Simulation summary

Formula, Space group, System, Functional, Remark, Result
gaseous CoCl, -, name: cobalt monochloride, G0W0@ωB97X-D3(BJ)//ωB97X-D3(BJ), not checked against measurements, "binding energy of occupied level 7 (counted from the highest, with levels of like energy grouped) 11.9 eV; binding energy of occupied level 8 (counted from the highest, with levels of like energy grouped) 11.9 eV; binding energy of occupied level 9 (counted from the highest, with levels of like energy grouped) 12.4 eV; binding energy of occupied level 10 (counted from the highest, with levels of like energy grouped) 23.3 eV"
reconstructed (001) facet of bare monoclinic HfO2, -, "one impact of a neutral 25 eV Ar atom, incident along the normal, on a line that passes 1.65 Å from O 0.1 Å below the top and 1.17 Å from O 1.7 Å below the top, slab at 0 K", r²SCAN molecular dynamics, "the total energy wasn't well conserved; one trajectory, not a mean", greatest recoil energy of any of the slab's O atoms 5.18 eV; greatest recoil energy of any of the slab's Hf atoms 1.20 eV
I/TiN(100) with 11.2 I atoms nm⁻² adsorbed on the originally clean surface, -, 0.71 nm² cell, RPBE//r²SCAN+rVV10, "a rebuilt layer, which a real surface needn't reach", work function 5.39 eV; change in work function from the unmodified surface 2.76 eV
CH3CH(CH3)OH* dissociation to CH3CH(CH2)OH* and H* on the Mo(110) surface at a Cp precoverage of 2.3 nm⁻², -, 1.75 nm² cell, RPBE//rev-vdW-DF2, any barrier to entering the layer is left out, energy of the transition state relative to the gas-phase reactant 1.41 eV
gaseous HfF2(NH3), -, name: amminedifluorohafnium, G0W0@ωB97X-D3(BJ)//ωB97X-D3(BJ), not checked against measurements; the spin-orbit correction may lower a closed shell slightly too much, "binding energy of occupied level 7 (counted from the highest, with levels of like energy grouped) 18.8 eV; binding energy of occupied level 8 (counted from the highest, with levels of like energy grouped) 29.9 eV; binding energy of occupied level 9 (counted from the highest, with levels of like energy grouped) 34.6 eV"
10-cation-layer free-standing (0001) slab of hexagonal wurtzite GaN (P63mc), -, "2×2 cell, with 1 × (N³⁻ added on the positive face and N³⁻ taken off on the negative face) per 35 Å² cell", r²SCAN+rVV10, not checked against measurements, effective coordination number in cation layer 7 (counted from the polarization's positive face) 4.0; effective coordination number in cation layer 8 (counted from the polarization's positive face) 4.0; effective coordination number in cation layer 9 (counted from the polarization's positive face) 4.0; effective coordination number in cation layer 10 (counted from the polarization's positive face) 3.1
vanadium aluminum carbide, P63/mmc, "Mo diffusion via vacancies, on Al's site, paired with a vacancy of Al", optB86b-vdW on r²SCAN geometries, the same calculation in r2SCAN missed its lab check, activation energy of diffusion at a fixed vacancy concentration 1.21 eV
wurtzite AlN, P63mc, "Ca on Al's site next to Mg on Al's site, charge 0, spin 1, about Cs symmetry, nucleus: Ca with 4 N at 2.18 to 2.25 Å, part of the defect, 2.22 Å from the atom with the most spin", PBEsol on HSE06 geometries, the ground state is unsure; the isotropic part lacks core polarization, isotropic ⁴³Ca hyperfine coupling a -1.89 MHz; axial ⁴³Ca hyperfine coupling b (A∥ = a + 2b) -3.20 MHz
tantalum nitride, P-62m, "C trapped at a vacancy of N, C next to 5 Ta, including the vacancy's formation, C taken from CH4 with release of H2, removed N referred to the pure element", r²SCAN+rVV10 on rescaled r²SCAN geometries, not checked against measurements, solution energy (without zero-point energy) 2.63 eV; solution energy (with zero-point energy from r2SCAN) 2.09 eV
cubic gallium arsenide, -, "complex formed by antisite Ga on the As sublattice and a Li interstitial, charge 0, Cs but nearly C3v symmetry, local vibrational mode: the highest of 4, mainly a stretch of Ga-Li", RPBE at r²SCAN's lattice, -, "harmonic wavenumber (64-site cell, one k-point) 401 cm-1"
otherwise H-terminated InN(0001), -, "reaction InCH3(g) + NH2* → NH(InH(CH3))* (insertion in a surface bond) at a surface In atom, H on three top atoms in four, a neighbouring In bears H, 1.30 nm² cell", transition-state theory on rev-vdW-DF2//r²SCAN+rVV10, not checked against measurements; a higher saddle may lie on the way; the path was followed in a higher electronic state; the surface rearranged as it relaxed, "log10 of the rate constant of crossing the barrier in s⁻¹ (from the adsorbed state, 400 °C) -2.0; log10 of the rate constant of crossing the barrier in s⁻¹ (from the adsorbed state, 550 °C) 0.8; log10 of the rate constant of crossing the barrier in s⁻¹ (from the adsorbed state, 700 °C) 2.6"
single Se atom on a pristine freestanding 1H-WS2 monolayer, -, where it lands, r²SCAN+rVV10, -, harmonic wavenumber of the guest with the sheet held still (highest mode) 250 cm-1
tetragonal (P42/nmc) ZrO2 with Ba on 6.25% of the cation sites and Mo on 6.25% of the cation sites, -, "stress-free, one quasi-random Zr28Ba2Mo2O64 cell", HSE06 on r²SCAN+rVV10 geometries, not checked against measurements, calculated band gap (counting any defect levels) 3.56 eV
hydrolysis of the Ge–O bond in the GeO cluster model Ge(OH)-OGeOH by H2O in aqueous solution, -, "3 further explicit waters, in pure water, associative path", ωB97M-V/SMD//B3LYP-D4, this method missed its lab check, "Gibbs energy of the reactant complex relative to the separated reactants (25 °C) 21.9 kJ/mol; Gibbs energy of the first intermediate relative to the separated reactants (adduct, 25 °C) -7.2 kJ/mol; Gibbs energy of the second transition state relative to the separated reactants (3 H transfers, 25 °C) 29.1 kJ/mol; Gibbs energy of the second intermediate relative to the separated reactants (adduct, 25 °C) -3.1 kJ/mol; Gibbs energy of the third transition state relative to the separated reactants (Ge-O forms and Ge-O breaks, 25 °C) 11.2 kJ/mol; Gibbs energy of the product complex relative to the separated reactants (25 °C) 0.4 kJ/mol"
cubic yttrium oxide, Ia-3, "substitutional Ni impurity at the Y site, charge 0, spin 1/2, on the Y site with 6 O at a mean 2.28 Å, about Ci symmetry, nucleus: Ni with 4 O at 2.00 Å, part of the defect and with the most spin", PBEsol on HSE06 geometries, -, net spin on the atom (in its Voronoi cell) 0.784 electrons
niobium nitride, P-6m2, "Re diffusion via vacancies, on Nb's site, paired with a vacancy of Nb", r²SCAN, this method missed its lab check, activation energy of diffusion at a fixed vacancy concentration 3.00 eV
amorphous 1:4:1 indium-gallium-zinc oxide, -, "O atom (bonded to 3 Ga and 1 Zn; 2.82 Å from the defect) at an O vacancy holding two H (charge 0; as two H on metals; the missing O was bonded to 1 In, 1 Ga and 1 Zn; nearest metals Zn at 2.1 Å, Ga at 2.2 Å, In at 2.6 Å, Ga at 2.8 Å and Zn at 3.1 Å)", LAK on r²SCAN geometries, such values missed their lab check; a learned potential made the glass, quadrupole coupling C_Q of ¹⁷O 2.11 MHz
"hydroxylated monoclinic ZrO2(-111), with 4.5 bridging OH per nm²", -, "surface Zr atom (bonded to 6 O, and to S of the adsorbate; 1.6 Å below the adsorbate-free surface's top heavy atom) beside intact adsorbed H2S, coverage 0.75 per nm²", r²SCAN ΔSCF on r²SCAN+rVV10 geometries, "its lab check passed, but had no case like this; at best metastable, as a reacted form is lower; less sure for a transition metal in a compound", core-level Zr 3d5/2 binding-energy shift (relative to the substrate's own line) -0.24 eV; initial-state part of the Zr 3d5/2 shift (relative to the substrate's own line) -0.31 eV; final-state (screening) part of the Zr 3d5/2 shift (relative to the substrate's own line) 0.07 eV
β-Ga2O3, C2/m, "Fe on Ga's site next to Ge on Ga's site, charge +1, spin 5/2, on the Ga site with 4 O at a mean 1.84 Å and the Ga site with 6 O at a mean 2.00 Å, about C1 symmetry, nucleus: Ge with 4 O at 1.75 to 1.77 Å, part of the defect, 3.51 Å from the atom with the most spin", r²SCAN on HSE06 geometries, the isotropic part lacks core polarization, isotropic ⁷³Ge hyperfine coupling a -0.53 MHz; axial ⁷³Ge hyperfine coupling b (A∥ = a + 2b) -0.05 MHz
"a-Si2N2O terminated by NH2 (1.7 nm⁻²), OH (3.4 nm⁻²) and NH (3.4 nm⁻²)", -, "Br atom (bonded to Hf; one of 4 alike) of intact adsorbed HfBr4, coverage 0.85 per nm²", r²SCAN on r²SCAN+rVV10 geometries, "one small patch, and a learned potential made the glass; the surface is metastable, as it has a lower form", "Bader charge of Br (ground state) -0.58 e; Bader charge of Br (with the core hole, counting its charge) 0.12 e; adsorbate's gain of Bader electrons with the core hole (which overstates the charge transfer) 0.13; range of the initial-state Br 3d5/2 shifts over the like atoms (highest less lowest) 0.24 eV"
"C dangling bond (backed by three Si, a C adatom over a second-layer C) with added F near the interface of nitrided SiO2 on the polar faces of 4H-SiC", -, "0.4 Å into the amorphous SiO2 from interface 1, the Si face, (0001), of 4H-SiC against nitrided SiO2", HSE06, "one site in one model; the site was built around H, so may be tight; a lower structure may be missing; not checked against measurements", binding energy (positive if bound) relative to interstitial F 7.3 Å into the 4H-SiC (Fermi level at the VBM of 4H-SiC) 2.29 eV; binding energy (positive if bound) relative to interstitial F 7.3 Å into the 4H-SiC (Fermi level at mid-gap of 4H-SiC) 4.36 eV; binding energy (positive if bound) relative to interstitial F 7.3 Å into the 4H-SiC (Fermi level at the CBM of 4H-SiC) 3.76 eV
"Hf(NMe2)4/NiO(100), bare surface", -, "coverage 0.73 per nm², intact", HSE06-D3//r²SCAN+rVV10, not checked against measurements; no Hubbard U, adsorption energy (negative if bound) -3.01 eV
silver, Fm-3m, "C trapped at a vacancy, C next to 6 Ag", r²SCAN, not checked against measurements; a site further from the vacancy may bind it more, "binding energy of interstitial C to the vacancy (positive if they attract, without zero-point energy) 0.07 eV; binding energy of interstitial C to the vacancy (positive if they attract, with zero-point energy) 0.06 eV"
Ga_Al substitutional defect near the Al2O3/GaN(0001) interface, -, "4.8 Å into the amorphous Al2O3 from interface 1, the Ga face, (0001), of GaN against Al2O3, at a site bonded to 4 O", HISS, one site in one model; shallow levels aren't counted, stable charge with the Fermi level at the VBM of GaN 0.00 e; stable charge with the Fermi level at the CBM of GaN -2 e